First-principles data

Ta5GaGe2 (space group I4/mcm) by r2SCAN -> net spin moment 0.00 μ_B/atom
Fe47GaGe16 (space group I4/mmm) by r2SCAN -> net spin moment 1.92 μ_B/atom
CaHg16Be15Te32 (space group I-4) by HSEsol -> net spin moment 0.00 μ_B/atom
SrGaP (space group Pnma) by r2SCAN -> net spin moment 0.00 μ_B/atom
PrGaO3 (space group Pnma) by r2SCAN (remark: 4f moments left out) -> net spin moment 0.00 μ_B/atom
BiWSbO6 (space group C2) by r2SCAN -> net spin moment 0.00 μ_B/atom
Ti15TaO32 (space group P-4m2) by r2SCANh -> net spin moment 0.00 μ_B/atom
beta-NiUO4 by r2SCAN+U -> net spin moment 0.00 μ_B/atom
La3NbO7 (space group Cmcm) by r2SCAN -> net spin moment 0.00 μ_B/atom
Ho4Ni10Ga21 (space group C2/m) by r2SCAN (remark: 4f moments left out) -> net spin moment 0.00 μ_B/atom
ordered TiGe1.5Si0.5 (space group C2221) by r2SCAN -> net spin moment 0.00 μ_B/atom
LaMgGa (space group P-62m) by HSEsol -> net spin moment 0.00 μ_B/atom
Au2ZnGa2 (space group P63/mmc) by r2SCAN -> net spin moment 0.00 μ_B/atom
rock-salt HfN (space group Fm-3m) by r2SCAN+rVV10 -> net spin moment 0.00 μ_B/atom
Y3HgTe2 (space group P-3m1) by r2SCAN+rVV10 -> net spin moment 0.00 μ_B/atom
Er2UCo2 (space group C2/m) by r2SCAN (remark: 4f moments left out; the magnetic order is undecided) -> net spin moment 0.12 μ_B/atom